Calculated properties

formula; symmetry; case; theory; result
Ta10W; No. 12; (100) surface, 5.8 Å thick; DFT (r2SCAN); E_surf 3.01 J/m^2
Li4Sr3Ge2N6; No. 12; carbon-on-nitrogen substitution (CN) (5-fold site), 1-in-18 replacement; DFT (PBEsol); "cell spin magnetic moment 1 μ_B; max. atomic spin moment m_s 0.370 μ_B"